Calculated properties

We ran BEEF-vdW on a neutral gallium-on-silicon antisite defect in Ta5Ga2Si [Fmmm, #69] (32-atom simulation cell, with respect to the elemental phases) (remark: doubtful: it includes the strain energy of another functional's geometry) and found that its defect formation energy is 1.01 eV. When a neutral Zn vacancy (site 4 of 5) in Zn8S4Se3Te [Pmm2] (32-atom cell, from the pure elements) is calculated with HSE (remark: doubtful: it includes the strain energy of another functional's geometry), the defect formation energy is 4.33 eV. When a neutral Mg vacancy in MgPb3S3Se [P1] (32-atom cell, from the pure elements) is calculated with PET-MAD-S 1.6 (machine-learned potential), the defect formation energy is 3.62 eV. We ran BEEF-vdW on a neutral yttrium-on-strontium antisite defect in SrMg2Y [P4/mmm, #123] (32-atom simulation cell, with respect to the elemental phases) (remark: doubtful: it includes the strain energy of another functional's geometry) and found that its defect formation energy is 0.18 eV. When a neutral molybdenum vacancy in Sc2MoGa5 [I4mm, #107] (32-atom simulation cell, with respect to the elemental phases) is calculated with DFT-LDA (remark: doubtful: it includes the strain energy of another functional's geometry), the defect formation energy is 1.00 eV. We ran GGA-PBEsol on a neutral oxygen vacancy (site 3 of 6) in ZrTiGe4O12 [C2, #5] (36-atom simulation cell, with respect to the elemental phases) and found that its defect formation energy is 3.71 eV. We ran DFT-LDA on the neutral niobium self-interstitial in Nb3SnS6 [P6_322, #182] (40-atom simulation cell, with respect to the elemental phases) (remark: doubtful: it includes the strain energy of another functional's geometry) and found that its defect formation energy is 0.77 eV. When a neutral aluminum-on-calcium antisite defect (18-fold site) in Ca2Al3Si4 [P2_1, #4] (36-atom simulation cell, with respect to the elemental phases) is calculated with HSE (remark: doubtful: it includes the strain energy of another functional's geometry), the defect formation energy is 1.95 eV. We ran DFT-LDA on a neutral antimony-on-indium antisite defect (site 2 of 4) in In8P5As2Sb [Amm2, #38] (32-atom simulation cell, with respect to the elemental phases) (remark: doubtful: it includes the strain energy of another functional's geometry) and found that its defect formation energy is 1.37 eV. When a neutral O vacancy (site 2 of 4) in TaNbO4 [I41] (24-atom cell, from the pure elements) is calculated with GGA-PBEsol, the defect formation energy is 5.56 eV. When neutral hydrogen at an interstitial site in ScGa3Al3N7 [Cm, #8] (42-atom simulation cell, with respect to the elemental phases) is calculated with r²SCAN, the defect formation energy is 2.51 eV. We ran r²SCAN on a neutral gallium vacancy (site 3 of 3) in Mg6Ga5Al [Immm, #71] (36-atom simulation cell, with respect to the elemental phases) and found that its defect formation energy is 1.01 eV. We ran r2SCAN+D3(BJ)-ATM on neutral fluorine at an interstitial site in In4GaAl2As7 [R3m, #160] (42-atom simulation cell, with respect to the elemental phases) and found that its defect formation energy is -2.13 eV. When a neutral Se vacancy (site 2 of 5) in Ga6Se5S [P3m1] (36-atom cell, from the pure elements) is calculated with r2SCAN+rVV10 (remark: doubtful: it includes the strain energy of another functional's geometry), the defect formation energy is 3.14 eV. We ran MACE-MPA-0 (machine-learned potential) on a neutral Ca-on-Al antisite (site 3 of 3) in Ca2Pt3PdAl4 [P-4m2] (30-atom cell, from the pure elements) and found that its defect formation energy is 1.64 eV. When a neutral Fe vacancy (site 1 of 3) in Mn2Fe3Ga3 [Pmmm] (32-atom cell, from the pure elements) is calculated with r²SCAN, the defect formation energy is 1.40 eV.